Computed values

| formula | symmetry | case | theory | remark | result |
|---|---|---|---|---|---|
| β-gallium oxide | - | Liᵢ-C_O pair, charge 0, spin 1/2, on the O site with 4 Ga at a mean 2.01 Å, about C1 symmetry, nucleus: Li with 3 O at 1.78 to 1.89 Å, 1 C at 2.17 Å and 2 Ga at 2.27 to 2.33 Å, part of the defect, 2.17 Å from the atom with the most spin | r2SCAN on HSE06 geometries | this charge is never the stable one | contact hyperfine coupling to the lithium-7 nucleus -2.15 MHz; dipolar HFCC A_dip of ⁷Li (A∥ = A_iso + 2A_dip) 1.73 MHz; ⁷Li quadrupole coupling constant (QCC) -0.26 MHz; net spin within the atom's Voronoi cell 0.002 electrons |
| IGZO | P2/m | Zn_Ga-Li_Zn pair, Ga and Zn ordered in rows, charge +1, spin 3/2, about C1 symmetry, nucleus: Li with 5 O at 1.91 to 2.31 Å, part of the defect, 1.97 Å from the atom with the most spin | DD-PBE0 on HSE06 geometries | - | contact hyperfine coupling to the lithium-7 nucleus -2.21 MHz; dipolar HFCC A_dip of ⁷Li (A∥ = A_iso + 2A_dip) 1.05 MHz; ⁷Li quadrupole coupling constant (QCC) 0.13 MHz; net spin within the atom's Voronoi cell -0.009 electrons |
| diamond cubic Si | Fd-3m | Au on Si's site next to interstitial Li, charge +1, spin 3/2, about C3v symmetry, nucleus: Li with 9 Si at 2.45 to 2.77 Å and 1 Au at 2.47 Å, part of the defect, 2.47 Å from the atom with the most spin | r2SCAN on HSE06 geometries | the ground state is unsure | contact hyperfine coupling to the lithium-7 nucleus 3.40 MHz; dipolar HFCC A_dip of ⁷Li (A∥ = A_iso + 2A_dip) 0.45 MHz; ⁷Li quadrupole coupling constant (QCC) 0.10 MHz; net spin within the atom's Voronoi cell 0.066 electrons |
| gallium nitride | - | Li_Ga-Ge_Ga pair, charge +1, spin 1, about C1 symmetry, nucleus: Li with 4 N at 1.92 to 2.33 Å, part of the defect, 2.33 Å from the atom with the most spin | PBEsol on HSE06 geometries | - | contact hyperfine coupling to the lithium-7 nucleus -4.44 MHz; dipolar HFCC A_dip of ⁷Li (A∥ = A_iso + 2A_dip) -0.84 MHz; ⁷Li quadrupole coupling constant (QCC) 0.25 MHz; net spin within the atom's Voronoi cell 0.041 electrons |
| wurtzite AlN | P63mc | Ca on Al's site next to Li on Al's site, charge -2, spin 1/2, about Cs symmetry, nucleus: Li with 4 N at 1.98 to 2.07 Å, part of the defect, 2.07 Å from the atom with the most spin | r2SCAN on HSE06 geometries | - | contact hyperfine coupling to the lithium-7 nucleus -4.33 MHz; dipolar HFCC A_dip of ⁷Li (A∥ = A_iso + 2A_dip) 2.36 MHz; ⁷Li quadrupole coupling constant (QCC) -0.19 MHz; net spin within the atom's Voronoi cell 0.002 electrons |
| zinc oxide | - | N_O-Li_Zn pair, charge -1, spin 1/2, about C3v symmetry, nucleus: Li with 3 O at 1.92 Å and 1 N at 2.32 Å, part of the defect, 2.32 Å from the atom with the most spin | DD-PBE0 on HSE06 geometries | - | contact hyperfine coupling to the lithium-7 nucleus 7.79 MHz; dipolar HFCC A_dip of ⁷Li (A∥ = A_iso + 2A_dip) 3.41 MHz; ⁷Li quadrupole coupling constant (QCC) -0.28 MHz; net spin within the atom's Voronoi cell 0.040 electrons |
| magnesium oxide | - | Li_Mg-Li_Mg pair, charge 0, spin 1, about D2h symmetry, nucleus: Li with 4 O at 1.99 to 2.12 Å, part of the defect, 2.38 Å from the atom with the most spin, mean of 2 alike | HSE06 | HSE06, which gave the structure, may spread the hole too far | contact hyperfine coupling to the lithium-7 nucleus -2.62 MHz; dipolar HFCC A_dip of ⁷Li (A∥ = A_iso + 2A_dip) -0.78 MHz; ⁷Li quadrupole coupling constant (QCC) -0.08 MHz; net spin within the atom's Voronoi cell 0.000 electrons; N_s↑ − N_s↓ in the atom's PAW sphere -0.001 electrons; site-projected net spin of p character (PAW sphere) -0.001 electrons |